Relaxed structures from a DFT study of interstitial H near the interface of pseudomorphic Al0.5Ga0.5N on GaN(0001)

They can include metastable forms and reference structures, such as a clean host or a free molecule. Learned potentials proposed many of the starting structures, and made any amorphous part.

A periodic cell (Al40Ga120HN160, charge +1), relaxed in r2SCAN:
321
Lattice="12.7344 0 0 0 11.0283 0 0 0 25.6158" pbc="T T T"
N 3.175 1.826 0.705
N 6.361 1.837 0.727
N 9.543 1.836 0.68
N 12.731 1.836 0.728
N 1.578 4.592 0.7
N 4.763 4.592 0.709
N 7.948 4.593 0.678
N 11.136 4.593 0.728
N 3.18 7.35 0.727
N 6.361 7.349 0.68
N 12.728 7.347 0.682
N 9.548 7.351 0.725
N 1.588 10.105 0.729
N 4.769 10.105 0.682
N 7.956 10.11 0.727
N 11.136 10.106 0.68
Ga 11.129 0.912 1.345
Ga 9.536 3.67 1.344
Ga 7.95 6.428 1.344
Ga 6.359 9.185 1.345
Ga 12.721 9.184 1.346
Ga 1.584 0.913 1.369
Ga 4.771 0.908 1.356
Ga 7.96 0.921 1.357
Ga 3.171 3.67 1.352
Ga 6.364 3.678 1.353
Ga 12.725 3.673 1.367
Ga 1.58 6.434 1.354
Ga 4.776 6.433 1.354
Ga 11.141 6.435 1.358
Ga 3.185 9.191 1.36
Ga 9.551 9.192 1.355
N 1.587 0.917 3.312
N 4.77 0.915 3.304
N 7.956 0.919 3.305
N 11.136 0.916 3.298
N 3.177 3.673 3.3
N 6.362 3.677 3.301
N 9.543 3.674 3.297
N 12.73 3.674 3.311
N 1.586 6.431 3.303
N 4.773 6.431 3.302
N 7.953 6.43 3.296
N 11.14 6.432 3.306
N 3.181 9.189 3.307
N 6.361 9.187 3.298
N 9.548 9.19 3.305
N 12.728 9.187 3.299
Ga 3.18 1.836 3.945
Ga 6.363 1.837 3.94
Ga 9.547 1.837 3.942
Ga 12.727 1.835 3.944
Ga 1.587 4.594 3.945
Ga 4.77 4.593 3.941
Ga 7.954 4.594 3.94
Ga 11.135 4.594 3.941
Ga 3.18 7.35 3.941
Ga 6.364 7.351 3.941
Ga 9.546 7.351 3.938
Ga 12.73 7.352 3.945
Ga 1.586 10.104 3.943
Ga 4.773 10.106 3.945
Ga 7.954 10.107 3.938
Ga 11.139 10.108 3.942
N 3.181 1.837 5.896
N 6.364 1.838 5.893
N 9.548 1.838 5.894
N 12.731 1.837 5.896
N 1.589 4.594 5.896
N 4.772 4.594 5.893
N 7.956 4.594 5.893
N 11.139 4.594 5.894
N 3.181 7.351 5.893
N 6.364 7.351 5.893
N 9.547 7.351 5.892
N 12.732 7.351 5.896
N 1.589 10.107 5.895
N 4.773 10.108 5.896
N 7.956 10.108 5.892
N 11.14 10.109 5.894
Ga 1.589 0.918 6.531
Ga 4.773 0.919 6.53
Ga 7.956 0.918 6.529
Ga 11.139 0.918 6.531
Ga 3.181 3.676 6.531
Ga 6.364 3.676 6.53
Ga 9.547 3.676 6.529
Ga 12.73 3.675 6.531
Ga 1.589 6.433 6.53
Ga 4.773 6.432 6.53
Ga 7.956 6.433 6.528
Ga 11.139 6.432 6.53
Ga 3.181 9.189 6.531
Ga 6.365 9.189 6.529
Ga 9.547 9.189 6.528
Ga 12.731 9.19 6.531
N 1.59 0.919 8.487
N 4.774 0.92 8.484
N 7.957 0.919 8.485
N 11.141 0.919 8.484
N 3.183 3.676 8.485
N 6.365 3.676 8.486
N 9.55 3.676 8.483
N 12.733 3.676 8.487
N 1.591 6.433 8.484
N 4.774 6.433 8.486
N 7.958 6.433 8.483
N 11.141 6.433 8.486
N -0.001 9.19 8.484
N 3.182 9.19 8.487
N 6.366 9.19 8.483
N 9.549 9.19 8.485
Ga 3.183 1.839 9.117
Ga 6.365 1.838 9.119
Ga 9.551 1.839 9.116
Ga 12.732 1.838 9.12
Ga 1.592 4.596 9.117
Ga 4.773 4.595 9.12
Ga 7.959 4.596 9.116
Ga 11.14 4.595 9.119
Ga 0 7.353 9.117
Ga 3.181 7.352 9.12
Ga 6.367 7.353 9.116
Ga 9.549 7.352 9.118
Ga 1.589 10.109 9.12
Ga 4.775 10.11 9.116
Ga 7.957 10.109 9.117
Ga 11.142 10.11 9.116
N 3.186 1.841 11.073
N 6.365 1.838 11.078
N 9.554 1.84 11.071
N 12.733 1.838 11.079
N 1.595 4.597 11.073
N 4.773 4.595 11.079
N 7.962 4.597 11.072
N 11.142 4.595 11.078
N 0.003 7.354 11.072
N 3.182 7.352 11.079
N 6.37 7.355 11.072
N 9.55 7.352 11.076
N 1.589 10.109 11.079
N 4.778 10.112 11.071
N 7.958 10.109 11.076
N 11.146 10.111 11.072
Ga 1.593 0.921 11.703
Ga 4.773 0.919 11.711
Ga 7.962 0.921 11.699
Ga 11.141 0.919 11.712
Ga 0.002 3.678 11.703
Ga 3.182 3.676 11.714
Ga 6.37 3.678 11.701
Ga 9.551 3.676 11.71
Ga 1.59 6.433 11.712
Ga 4.778 6.436 11.702
Ga 7.959 6.434 11.709
Ga 11.145 6.435 11.701
Ga 3.185 9.193 11.701
Ga 6.366 9.192 11.71
Ga 9.553 9.192 11.7
Ga 12.733 9.19 11.712
N 1.626 0.94 13.66
N 4.745 0.904 13.681
N 7.994 0.94 13.655
N 11.114 0.903 13.681
N 0.035 3.696 13.659
N 3.155 3.661 13.685
N 6.402 3.697 13.658
N 9.524 3.66 13.679
N 1.563 6.416 13.682
N 7.932 6.419 13.676
N 4.81 6.455 13.659
N 11.178 6.454 13.657
N 3.217 9.212 13.657
N 6.339 9.178 13.678
N 9.585 9.211 13.655
N 12.706 9.174 13.682
Ga 0.003 1.841 14.269
Al 3.186 1.84 14.259
Ga 6.371 1.839 14.264
Al 9.554 1.84 14.255
Al 1.595 4.597 14.259
Ga 4.78 4.599 14.267
Al 7.966 4.6 14.251
Ga 11.147 4.598 14.268
Al 0.003 7.354 14.258
Ga 3.185 7.357 14.264
Al 6.374 7.358 14.25
Ga 9.556 7.356 14.266
Ga 1.595 10.112 14.269
Al 4.778 10.113 14.255
Ga 7.964 10.113 14.266
Al 11.146 10.111 14.257
N 7.936 4.582 16.148
N 6.346 7.344 16.147
N 3.153 1.823 16.162
N 9.522 1.822 16.154
N 0.031 1.857 16.233
N 6.4 1.855 16.227
N 1.565 4.577 16.163
N 4.812 4.619 16.237
N 11.178 4.615 16.232
N 12.708 7.333 16.157
N 3.213 7.376 16.227
N 9.587 7.373 16.229
N 1.623 10.129 16.233
N 4.745 10.095 16.155
N 7.995 10.132 16.228
N 11.114 10.092 16.155
Al 1.595 0.922 16.789
Ga 4.772 0.917 16.792
Al 7.968 0.925 16.787
Ga 11.136 0.915 16.794
Al 0.006 3.679 16.79
Ga 3.181 3.674 16.791
Al 6.388 3.678 16.77
Ga 9.549 3.674 16.789
Ga 1.589 6.432 16.795
Ga 7.959 6.434 16.787
Al 11.151 6.438 16.789
Al 4.788 6.456 16.768
Al 3.191 9.198 16.788
Ga 6.366 9.196 16.788
Al 9.559 9.196 16.789
Ga 12.728 9.186 16.793
N 1.626 0.939 18.69
N 7.996 0.947 18.686
N 0.041 3.695 18.692
N 6.427 3.695 18.667
N 4.827 6.486 18.663
N 11.183 6.455 18.687
N 3.223 9.214 18.688
N 9.588 9.214 18.686
N 4.744 0.907 18.763
N 11.112 0.9 18.76
N 3.174 3.667 18.778
N 9.526 3.66 18.753
N 1.57 6.41 18.768
N 7.935 6.421 18.753
N 6.342 9.19 18.751
N 12.703 9.167 18.758
Ga 4.827 4.629 19.217
Ga 0.004 1.839 19.321
Al 3.179 1.833 19.309
Ga 6.378 1.846 19.316
Al 9.549 1.84 19.321
Al 1.592 4.588 19.313
Al 7.97 4.601 19.314
Ga 11.149 4.604 19.314
Al 0 7.346 19.324
Ga 3.2 7.361 19.315
Al 6.383 7.374 19.309
Ga 9.566 7.363 19.322
Ga 1.598 10.105 19.313
Al 4.776 10.111 19.322
Ga 7.974 10.124 19.32
Al 11.14 10.106 19.323
N 3.11 1.741 21.215
N 9.512 1.824 21.218
N 1.517 4.558 21.225
N 7.928 4.585 21.212
N 4.989 4.764 21.195
N 12.706 7.311 21.221
N 6.378 7.389 21.206
N 4.739 10.091 21.221
N 11.109 10.085 21.219
N 0.025 1.849 21.297
N 6.386 1.864 21.288
N 11.148 4.62 21.282
N 3.228 7.362 21.287
N 9.591 7.378 21.287
N 1.609 10.082 21.281
N 8.002 10.148 21.286
H 4.013 4.584 21.411
Al 1.541 0.832 21.863
Ga 4.774 0.901 21.875
Al 7.964 0.929 21.861
Ga 11.116 0.904 21.863
Al 6.418 3.668 21.868
Ga 9.531 3.673 21.86
Al 12.656 3.672 21.864
Ga 1.59 6.434 21.877
Ga 7.967 6.441 21.858
Al 11.143 6.437 21.863
Al 4.846 6.56 21.866
Al 3.188 9.189 21.861
Ga 6.38 9.222 21.862
Al 9.555 9.197 21.861
Ga 12.71 9.16 21.862
Ga 2.738 3.372 22.038
N 6.391 3.696 23.75
N 4.814 6.459 23.747
N 1.62 0.93 23.754
N 4.733 0.896 23.826
N 7.987 0.944 23.755
N 11.1 0.896 23.82
N 0.026 3.693 23.755
N 9.506 3.656 23.818
N 1.556 6.407 23.826
N 7.922 6.414 23.815
N 11.175 6.451 23.757
N 3.216 9.207 23.755
N 6.332 9.174 23.819
N 9.582 9.211 23.755
N 12.693 9.164 23.819
N 3.114 3.629 23.858
Al 3.175 1.789 24.45
Ga 6.368 1.837 24.4
Al 9.54 1.836 24.402
Ga 12.726 1.833 24.4
Al 1.55 4.607 24.442
Ga 4.782 4.605 24.382
Al 7.951 4.597 24.401
Ga 11.13 4.6 24.4
Al 12.722 7.348 24.406
Ga 3.186 7.356 24.4
Al 6.372 7.356 24.406
Ga 9.553 7.357 24.394
Ga 1.589 10.095 24.401
Al 4.771 10.099 24.405
Ga 7.964 10.115 24.396
Al 11.133 10.104 24.402

A periodic cell (Al40Ga120HN160, charge +1), relaxed in r2SCAN:
321
Lattice="12.7344 0 0 0 11.0283 0 0 0 25.6158" pbc="T T T"
N 0.002 1.836 0.743
N 3.182 1.834 0.697
N 6.369 1.84 0.731
N 9.55 1.838 0.685
N 1.591 4.595 0.699
N 4.78 4.598 0.743
N 7.958 4.594 0.685
N 11.142 4.598 0.742
N 3.189 7.356 0.743
N 6.366 7.351 0.685
N 9.553 7.354 0.731
N 12.73 7.354 0.697
N 1.594 10.11 0.733
N 4.774 10.109 0.685
N 7.961 10.111 0.73
N 11.141 10.109 0.686
Ga 4.773 0.915 1.349
Ga 11.135 0.915 1.349
Ga 9.544 3.673 1.349
Ga 7.954 6.431 1.345
Ga 6.363 9.188 1.344
Ga 1.598 0.92 1.366
Ga 7.965 0.923 1.356
Ga 0.004 3.679 1.364
Ga 3.18 3.672 1.353
Ga 6.375 3.679 1.361
Ga 1.587 6.433 1.353
Ga 4.784 6.439 1.366
Ga 11.146 6.439 1.365
Ga 3.19 9.197 1.363
Ga 9.556 9.194 1.356
Ga 12.729 9.19 1.351
N 1.594 0.92 3.316
N 4.775 0.918 3.305
N 7.961 0.921 3.308
N 11.14 0.918 3.305
N 0.002 3.678 3.315
N 3.183 3.676 3.308
N 6.37 3.678 3.312
N 9.549 3.676 3.305
N 1.591 6.433 3.308
N 4.778 6.435 3.315
N 7.958 6.433 3.302
N 11.145 6.435 3.315
N -0.001 9.191 3.306
N 3.186 9.193 3.314
N 6.365 9.19 3.301
N 9.553 9.192 3.308
Ga -0.001 1.838 3.942
Ga 3.186 1.839 3.945
Ga 6.368 1.838 3.939
Ga 9.552 1.839 3.943
Ga 1.593 4.596 3.946
Ga 4.776 4.595 3.941
Ga 7.961 4.597 3.943
Ga 11.142 4.595 3.941
Ga 0.001 7.354 3.945
Ga 3.184 7.353 3.942
Ga 6.369 7.354 3.943
Ga 9.55 7.353 3.939
Ga 1.592 10.109 3.944
Ga 4.778 10.11 3.943
Ga 7.959 10.109 3.935
Ga 11.143 10.11 3.943
N 0.001 1.839 5.899
N 3.184 1.84 5.901
N 6.367 1.839 5.896
N 9.552 1.839 5.898
N 1.593 4.596 5.901
N 4.775 4.596 5.899
N 7.96 4.596 5.898
N 11.144 4.596 5.899
N 0.001 7.352 5.901
N 3.184 7.352 5.899
N 6.368 7.353 5.898
N 9.552 7.352 5.896
N 1.592 10.11 5.901
N 4.776 10.11 5.899
N 7.959 10.11 5.892
N 11.144 10.11 5.899
Ga 1.592 0.921 6.531
Ga 4.776 0.92 6.528
Ga 7.959 0.919 6.525
Ga 11.144 0.92 6.529
Ga 0.001 3.677 6.531
Ga 3.184 3.677 6.531
Ga 6.367 3.677 6.528
Ga 9.552 3.677 6.528
Ga 1.593 6.433 6.531
Ga 4.775 6.433 6.53
Ga 7.96 6.434 6.526
Ga 11.143 6.433 6.53
Ga 0 9.19 6.529
Ga 3.184 9.19 6.529
Ga 6.369 9.191 6.526
Ga 9.55 9.191 6.525
N 1.592 0.922 8.493
N 4.774 0.921 8.486
N 7.959 0.919 8.483
N 11.145 0.921 8.486
N 0.002 3.678 8.492
N 3.183 3.678 8.49
N 6.366 3.677 8.488
N 9.553 3.678 8.486
N 1.592 6.432 8.491
N 4.774 6.433 8.492
N 7.96 6.434 8.482
N 11.144 6.433 8.492
N 0 9.189 8.487
N 3.184 9.189 8.489
N 6.368 9.191 8.482
N 9.55 9.191 8.484
Ga 3.186 1.842 9.118
Ga 6.368 1.837 9.112
Ga 9.551 1.839 9.11
Ga 12.733 1.841 9.121
Ga 1.593 4.596 9.121
Ga 4.774 4.594 9.119
Ga 7.961 4.597 9.109
Ga 11.144 4.594 9.121
Ga 0.003 7.352 9.118
Ga 3.181 7.351 9.12
Ga 6.37 7.354 9.11
Ga 9.549 7.353 9.112
Ga 1.591 10.109 9.112
Ga 4.778 10.11 9.11
Ga 7.958 10.109 9.113
Ga 11.143 10.11 9.11
N 3.187 1.845 11.081
N 6.367 1.836 11.072
N 9.551 1.839 11.067
N 12.731 1.843 11.087
N 1.594 4.597 11.087
N 4.77 4.592 11.086
N 7.962 4.598 11.066
N 11.145 4.591 11.087
N 3.178 7.349 11.086
N 0.007 7.352 11.081
N 6.372 7.355 11.067
N 9.547 7.352 11.072
N 1.59 10.109 11.072
N 4.779 10.111 11.067
N 7.957 10.108 11.073
N 11.144 10.111 11.067
Ga 1.593 0.918 11.691
Ga 4.779 0.917 11.702
Ga 7.961 0.919 11.696
Ga 11.136 0.917 11.702
Ga 0.006 3.681 11.718
Ga 3.179 3.678 11.724
Ga 6.373 3.674 11.69
Ga 9.546 3.672 11.702
Ga 1.59 6.428 11.724
Ga 4.782 6.437 11.69
Ga 7.958 6.433 11.705
Ga 11.14 6.437 11.691
Ga 3.186 9.196 11.691
Ga 6.367 9.19 11.706
Ga 9.551 9.192 11.695
Ga 12.732 9.194 11.702
N 1.624 0.932 13.646
N 6.406 3.692 13.646
N 4.816 6.457 13.646
N 11.168 6.456 13.646
N 3.218 9.217 13.647
N 4.752 0.9 13.67
N 7.991 0.937 13.653
N 11.105 0.899 13.671
N 0.041 3.7 13.698
N 3.147 3.664 13.719
N 9.516 3.655 13.67
N 1.563 6.409 13.719
N 7.929 6.415 13.675
N 6.339 9.173 13.675
N 9.58 9.209 13.652
N 12.702 9.179 13.671
Al 3.188 1.819 14.235
Ga 12.731 1.817 14.246
Ga 4.799 4.605 14.242
Ga 11.123 4.605 14.246
Ga 3.205 7.367 14.242
Al 12.718 7.365 14.235
Al 4.783 10.111 14.25
Al 11.137 10.11 14.25
Ga 6.372 1.838 14.264
Al 9.548 1.838 14.253
Al 1.594 4.597 14.309
Al 7.961 4.597 14.25
Al 6.376 7.357 14.253
Ga 9.546 7.357 14.265
Ga 1.593 10.107 14.262
Ga 7.961 10.112 14.267
N 3.16 1.782 16.13
N 7.929 4.58 16.148
N 12.673 7.358 16.13
N 4.754 10.09 16.148
N 11.1 10.089 16.149
N 0.019 1.821 16.204
N 9.515 1.821 16.152
N 6.399 1.858 16.228
N 4.84 4.624 16.204
N 11.14 4.622 16.204
N 6.34 7.335 16.151
N 3.242 7.395 16.204
N 9.576 7.372 16.227
N 1.622 10.121 16.226
N 7.989 10.128 16.229
N 1.56 4.577 16.323
Ga 3.304 3.598 16.713
Al 12.629 3.615 16.718
Ga 1.584 6.577 16.712
Al 1.593 0.911 16.788
Ga 4.788 0.897 16.8
Al 7.963 0.92 16.795
Ga 11.117 0.9 16.8
Al 6.394 3.679 16.793
Ga 9.524 3.67 16.8
Al 4.794 6.444 16.788
Ga 7.953 6.431 16.799
Al 11.133 6.44 16.789
Al 3.202 9.213 16.792
Ga 6.367 9.184 16.8
Al 9.549 9.192 16.795
Ga 12.713 9.208 16.799
Al 1.595 4.597 18.46
N 12.731 3.674 18.619
N 1.626 0.944 18.682
N 7.994 0.94 18.689
N 3.175 3.646 18.692
N 6.4 3.699 18.687
N 1.562 6.442 18.692
N 4.808 6.453 18.683
N 11.182 6.45 18.683
N 3.219 9.21 18.686
N 9.586 9.21 18.689
N 4.741 0.902 18.758
N 11.112 0.9 18.759
N 9.52 3.659 18.759
N 7.927 6.415 18.758
N 6.335 9.172 18.759
N 12.703 9.17 18.757
Ga 0.009 1.841 19.331
Al 3.175 1.837 19.327
Ga 6.376 1.843 19.334
Al 9.545 1.835 19.332
Ga 4.784 4.605 19.33
Al 7.955 4.595 19.333
Ga 11.15 4.603 19.331
Al 12.729 7.346 19.327
Ga 3.196 7.356 19.33
Al 6.365 7.351 19.332
Ga 9.558 7.357 19.333
Ga 1.6 10.114 19.332
Al 4.773 10.107 19.332
Ga 7.967 10.114 19.334
Al 11.136 10.105 19.333
H 1.598 4.599 20.456
N 3.149 1.827 21.218
N 9.515 1.818 21.223
N 7.924 4.576 21.222
N 6.329 7.329 21.222
N 12.708 7.329 21.218
N 4.741 10.09 21.222
N 11.108 10.088 21.222
N 0.03 1.863 21.29
N 6.399 1.857 21.293
N 4.804 4.611 21.288
N 11.179 4.609 21.29
N 3.211 7.372 21.288
N 9.587 7.368 21.292
N 1.624 10.133 21.291
N 7.991 10.126 21.293
N 1.561 4.578 21.464
Al 1.597 0.927 21.872
Ga 4.771 0.911 21.868
Al 7.963 0.92 21.869
Ga 11.129 0.91 21.869
Ga 3.228 3.642 21.925
Al 6.378 3.679 21.869
Ga 9.536 3.67 21.869
Al 12.691 3.651 21.925
Al 4.78 6.437 21.872
Ga 7.951 6.429 21.869
Al 11.151 6.435 21.872
Ga 1.585 6.489 21.925
Al 3.191 9.201 21.869
Ga 6.36 9.184 21.868
Al 9.555 9.191 21.869
Ga 12.724 9.191 21.869
N 1.629 0.943 23.764
N 4.74 0.9 23.824
N 7.995 0.941 23.761
N 11.109 0.899 23.824
N 0.027 3.692 23.796
N 6.403 3.699 23.761
N 9.517 3.658 23.824
N 7.925 6.414 23.823
N 4.809 6.454 23.763
N 11.182 6.454 23.764
N 3.22 9.211 23.761
N 6.333 9.171 23.823
N 9.587 9.211 23.761
N 12.7 9.171 23.824
N 3.159 3.652 23.859
N 1.559 6.425 23.859
Ga 0.004 1.832 24.416
Al 3.183 1.829 24.423
Ga 6.373 1.842 24.398
Al 9.547 1.837 24.406
Al 1.589 4.594 24.426
Ga 4.79 4.602 24.416
Al 7.956 4.595 24.406
Ga 11.139 4.602 24.415
Ga 3.197 7.362 24.416
Al 6.366 7.352 24.405
Ga 9.556 7.356 24.398
Al 12.726 7.356 24.423
Ga 1.598 10.112 24.4
Al 4.774 10.108 24.406
Ga 7.965 10.113 24.397
Al 11.139 10.107 24.406

A periodic cell (Al40Ga120HN160, charge +1), relaxed in r2SCAN:
321
Lattice="12.7344 0 0 0 11.0283 0 0 0 25.6158" pbc="T T T"
N 0.001 1.839 0.728
N 3.179 1.834 0.692
N 6.366 1.84 0.727
N 9.547 1.838 0.682
N 1.586 4.594 0.692
N 4.769 4.593 0.712
N 7.954 4.595 0.682
N 11.142 4.596 0.73
N 12.732 7.35 0.682
N 3.184 7.352 0.727
N 6.364 7.351 0.681
N 9.552 7.354 0.727
N 1.592 10.109 0.729
N 4.772 10.108 0.681
N 7.96 10.111 0.728
N 11.14 10.108 0.682
Ga 11.134 0.915 1.346
Ga 9.542 3.672 1.347
Ga 7.954 6.432 1.346
Ga 6.362 9.188 1.345
Ga 12.726 9.186 1.347
Ga 1.59 0.918 1.364
Ga 4.773 0.912 1.351
Ga 7.964 0.922 1.358
Ga 3.175 3.672 1.351
Ga 6.371 3.679 1.355
Ga 12.732 3.676 1.365
Ga 1.584 6.435 1.352
Ga 4.78 6.437 1.355
Ga 11.146 6.438 1.359
Ga 3.189 9.194 1.359
Ga 9.555 9.194 1.357
N 1.591 0.919 3.309
N 4.772 0.918 3.301
N 7.959 0.921 3.306
N 11.139 0.918 3.299
N -0.001 3.676 3.31
N 3.18 3.675 3.299
N 6.365 3.678 3.303
N 9.546 3.675 3.299
N 1.589 6.432 3.301
N 4.776 6.432 3.302
N 7.956 6.433 3.298
N 11.143 6.434 3.307
N 3.184 9.191 3.307
N 6.364 9.189 3.298
N 9.551 9.192 3.306
N 12.731 9.189 3.3
Ga 3.183 1.838 3.945
Ga 6.365 1.839 3.94
Ga 9.55 1.839 3.943
Ga 12.731 1.837 3.943
Ga 1.591 4.596 3.945
Ga 4.773 4.595 3.942
Ga 7.958 4.596 3.942
Ga 11.139 4.595 3.941
Ga -0.001 7.353 3.945
Ga 3.183 7.351 3.941
Ga 6.367 7.353 3.942
Ga 9.548 7.353 3.94
Ga 1.589 10.107 3.942
Ga 4.776 10.109 3.945
Ga 7.957 10.109 3.939
Ga 11.142 10.11 3.943
N 3.183 1.839 5.896
N 6.365 1.839 5.893
N 9.55 1.839 5.896
N 12.733 1.838 5.896
N 1.591 4.595 5.896
N 4.774 4.595 5.894
N 7.957 4.595 5.894
N 11.141 4.595 5.894
N -0.001 7.353 5.896
N 3.183 7.352 5.894
N 6.366 7.352 5.894
N 9.549 7.352 5.894
N 1.591 10.109 5.895
N 4.774 10.11 5.896
N 7.957 10.109 5.893
N 11.142 10.11 5.896
Ga 1.59 0.919 6.532
Ga 4.775 0.92 6.531
Ga 7.957 0.919 6.53
Ga 11.141 0.919 6.532
Ga 3.183 3.676 6.532
Ga 6.365 3.676 6.531
Ga 9.549 3.677 6.531
Ga 12.732 3.676 6.532
Ga 1.591 6.434 6.532
Ga 4.774 6.433 6.532
Ga 7.958 6.434 6.53
Ga 11.141 6.433 6.531
Ga -0.001 9.191 6.532
Ga 3.182 9.19 6.532
Ga 6.366 9.19 6.531
Ga 9.549 9.19 6.53
N 1.591 0.919 8.488
N 4.774 0.92 8.485
N 7.957 0.919 8.487
N 11.142 0.92 8.485
N -0.001 3.676 8.488
N 3.183 3.677 8.486
N 6.365 3.677 8.488
N 9.55 3.677 8.485
N 1.591 6.434 8.486
N 4.774 6.433 8.488
N 7.958 6.434 8.484
N 11.141 6.434 8.487
N -0.001 9.191 8.485
N 3.182 9.19 8.488
N 6.366 9.191 8.485
N 9.549 9.191 8.486
Ga 3.184 1.839 9.119
Ga 6.365 1.838 9.121
Ga 9.551 1.839 9.117
Ga 12.732 1.838 9.121
Ga 1.592 4.596 9.119
Ga 4.773 4.595 9.122
Ga 7.959 4.596 9.118
Ga 11.14 4.595 9.12
Ga 0 7.353 9.118
Ga 3.182 7.352 9.122
Ga 6.367 7.353 9.118
Ga 9.549 7.352 9.12
Ga 1.59 10.109 9.121
Ga 4.776 10.11 9.118
Ga 7.957 10.109 9.12
Ga 11.143 10.11 9.117
N 3.185 1.84 11.075
N 6.364 1.838 11.08
N 9.552 1.84 11.073
N 12.732 1.837 11.08
N 1.594 4.597 11.075
N 4.772 4.595 11.081
N 7.96 4.597 11.074
N 11.14 4.594 11.079
N 0.002 7.354 11.074
N 3.181 7.351 11.081
N 6.368 7.354 11.074
N 9.548 7.352 11.078
N 1.589 10.109 11.08
N 4.777 10.112 11.074
N 7.956 10.109 11.079
N 11.144 10.111 11.073
Ga 1.593 0.92 11.705
Ga 4.773 0.919 11.715
Ga 7.96 0.921 11.702
Ga 11.14 0.918 11.713
Ga 0.001 3.678 11.704
Ga 3.181 3.676 11.716
Ga 6.368 3.678 11.704
Ga 9.548 3.676 11.713
Ga 1.59 6.432 11.715
Ga 4.777 6.435 11.705
Ga 7.957 6.433 11.713
Ga 11.143 6.435 11.702
Ga 3.185 9.192 11.704
Ga 6.365 9.19 11.714
Ga 9.552 9.192 11.702
Ga 12.732 9.19 11.713
N 1.624 0.938 13.662
N 4.744 0.903 13.685
N 7.99 0.939 13.658
N 11.111 0.902 13.681
N 0.033 3.696 13.661
N 3.153 3.659 13.688
N 6.398 3.696 13.661
N 9.52 3.659 13.682
N 1.562 6.415 13.685
N 7.928 6.417 13.682
N 4.808 6.452 13.662
N 11.175 6.453 13.658
N 3.216 9.21 13.66
N 6.336 9.175 13.683
N 9.582 9.21 13.657
N 12.704 9.173 13.683
Ga 0 1.839 14.269
Al 3.184 1.839 14.262
Ga 6.369 1.84 14.27
Al 9.551 1.839 14.257
Al 1.593 4.596 14.261
Ga 4.777 4.598 14.273
Al 7.96 4.598 14.257
Ga 11.144 4.598 14.268
Al 0.001 7.353 14.258
Ga 3.185 7.354 14.271
Al 6.369 7.355 14.258
Ga 9.553 7.355 14.268
Ga 1.593 10.11 14.27
Al 4.776 10.111 14.259
Ga 7.961 10.112 14.269
Al 11.143 10.11 14.257
N 3.15 1.821 16.165
N 9.519 1.819 16.155
N 0.028 1.855 16.232
N 6.397 1.857 16.235
N 1.561 4.576 16.165
N 4.806 4.615 16.243
N 7.928 4.579 16.156
N 11.173 4.614 16.231
N 6.337 7.338 16.157
N 12.704 7.333 16.158
N 3.214 7.371 16.236
N 9.583 7.372 16.231
N 1.622 10.126 16.234
N 4.743 10.094 16.158
N 7.991 10.13 16.231
N 11.111 10.091 16.156
Al 1.591 0.919 16.788
Ga 4.77 0.916 16.795
Al 7.965 0.924 16.79
Ga 11.133 0.914 16.794
Al 0.001 3.677 16.787
Ga 3.176 3.673 16.794
Al 6.378 3.68 16.789
Ga 9.545 3.672 16.789
Ga 1.585 6.432 16.795
Al 4.784 6.444 16.789
Ga 7.956 6.433 16.792
Al 11.148 6.438 16.789
Al 3.189 9.195 16.791
Ga 6.362 9.193 16.792
Al 9.556 9.195 16.79
Ga 12.725 9.185 16.793
N 1.62 0.934 18.688
N 7.994 0.946 18.689
N 0.031 3.693 18.687
N 6.408 3.702 18.691
N 4.819 6.462 18.691
N 11.18 6.455 18.687
N 3.222 9.212 18.691
N 9.587 9.214 18.688
N 4.743 0.906 18.766
N 11.109 0.9 18.76
N 3.154 3.659 18.783
N 9.521 3.657 18.751
N 1.564 6.413 18.766
N 7.933 6.421 18.756
N 6.338 9.184 18.755
N 12.7 9.167 18.758
Ga 0.001 1.839 19.32
Al 3.172 1.824 19.306
Ga 6.378 1.846 19.321
Al 9.548 1.838 19.322
Al 1.576 4.592 19.306
Ga 4.788 4.606 19.277
Al 7.97 4.602 19.315
Ga 11.143 4.603 19.312
Al 12.73 7.347 19.324
Ga 3.195 7.359 19.321
Al 6.379 7.367 19.316
Ga 9.564 7.363 19.323
Ga 1.595 10.102 19.314
Al 4.774 10.11 19.325
Ga 7.971 10.121 19.322
Al 11.138 10.106 19.323
N 3.111 1.748 21.211
N 9.518 1.824 21.219
N 1.488 4.575 21.212
N 7.971 4.592 21.21
N 5.023 4.745 21.248
N 12.705 7.318 21.221
N 6.375 7.384 21.211
N 4.741 10.097 21.223
N 11.11 10.087 21.219
N 0.028 1.853 21.295
N 6.4 1.866 21.291
N 11.152 4.625 21.279
N 3.226 7.367 21.291
N 9.594 7.382 21.288
N 1.611 10.087 21.282
N 8.003 10.145 21.287
Al 1.545 0.838 21.862
Ga 4.78 0.911 21.874
Al 7.973 0.925 21.863
Ga 11.121 0.904 21.864
Al 6.486 3.671 21.867
Ga 9.553 3.672 21.864
Al 12.652 3.676 21.863
H 4.314 4.373 21.875
Ga 1.588 6.441 21.874
Ga 7.972 6.445 21.86
Al 11.145 6.441 21.863
Al 4.838 6.553 21.865
Al 3.189 9.194 21.863
Ga 6.38 9.22 21.863
Al 9.558 9.199 21.863
Ga 12.711 9.165 21.863
Ga 2.721 3.402 21.981
N 4.815 6.46 23.749
N 1.623 0.934 23.752
N 4.74 0.901 23.824
N 7.994 0.944 23.756
N 11.105 0.898 23.821
N 3.125 3.641 23.819
N 0.031 3.696 23.753
N 6.406 3.698 23.751
N 9.515 3.657 23.821
N 1.559 6.412 23.824
N 7.927 6.416 23.818
N 11.178 6.453 23.757
N 3.22 9.211 23.756
N 6.335 9.176 23.82
N 9.586 9.214 23.757
N 12.697 9.167 23.82
Al 3.18 1.801 24.432
Ga 6.376 1.839 24.399
Al 9.546 1.837 24.405
Ga 12.731 1.836 24.399
Al 1.559 4.611 24.431
Ga 4.795 4.608 24.391
Al 7.962 4.601 24.407
Ga 11.138 4.604 24.403
Ga 3.189 7.359 24.399
Al 6.375 7.358 24.406
Ga 9.557 7.36 24.395
Al 12.726 7.352 24.406
Ga 1.593 10.099 24.401
Al 4.775 10.103 24.404
Ga 7.968 10.116 24.398
Al 11.137 10.107 24.404
